formula; space group; case; method; result; observed
Ti2PtAl3; Cmmm; -; DFT (LDA); density of states within about 0.2 eV of the Fermi energy 0.704 states/eV per atom; -
ordered HfPtS1.5Se2.5; -; neutral selenium vacancy (V_{Se}) (site 2 of 3) in a sheet, vs. pure elements, 36 atoms/cell; hybrid DFT (HSE06); defect formation energy 1.19 eV; -
Rb3K2AuBi2; R-3m; neutral rubidium antisite on the gold site (Rb_{Au}), 32 atoms/cell; TM; "calculated largest gap near EF 0.246 eV; calculated energy gap between occupied and unoccupied states 0.246 eV"; -
Ca2AgSi3; Fmmm; tin-for-silicon substitution (Sn_{Si}) (site 2 of 2), 1 in every 12 substituted; hybrid DFT (HSE06); substitutional energy 0.45 eV; -
YPd6Ga4; P-6m2; Zn substituting for Ga (9-fold site), 1 in 12; DFT (PBEsol); substitutional energy 0.71 eV; -
W2Ru3Ir3; Pm; neutral W-on-Ir antisite (site 1 of 3), 32-atom cell, from the pure elements; DFT (PBEsol); defect formation energy 1.41 eV; -
K2CdCl4; C2/m; (100) slab, 11.5 Å thick layer; hybrid DFT (HSE06); calculated electronic band gap 5.08 eV; -
LaIrGe; P6_3/mmc; (11-20) slab, 6.4 Å thick layer; DFT (r2SCAN); calculated electronic band gap 0.00 eV; bulk LaIrGe (tI12 (LaPtSi), I41md): band gap 0 eV (a metal, no gap)
HBiSe2O6; -; neutral O vacancy (site 4 of 6) in a sheet, 30-atom cell; DFT (PBEsol); "calculated largest gap near EF 2.308 eV; calculated energy gap between occupied and unoccupied states 2.308 eV"; -
SrAl4O7; C2/c; Se substituting for Al (site 1 of 2), 1 in 8; DFT (LDA); "total magnetization of the cell 1.001 μB; largest atomic spin magnetic moment 0.370 μB"; -
BaRu2As2; -; (101) thin film, slab thickness of about 8 Å, indexed in the ordered cell, As atoms nearest the surface replaced with Bi; DFT (PBEsol); "average nearest-neighbour interatomic distance 2.617 Å; thickness between the outermost atoms 7.609 Å; substituent–host nearest-neighbor distance in the film 2.641 Å"; -
Ti2CoNi2Si4; P3m1; (11-20) slab, 7.7 Å thick layer; DFT (PBEsol); density of states within about 0.2 eV of the Fermi energy 0.624 states/eV per atom; -